Calculated properties

formula & space group & theory & nearest neighbours (B–O) [Å] & nearest neighbours (Si–O) [Å] & nearest neighbours (Ba–O) [Å] & nearest neighbours (Ba–Br) [Å] \\
\hline
Ba7SiO4(BO3)3Br & P63mc & r²SCAN & 1.37 & 1.63 & 2.64 & 3.33 \\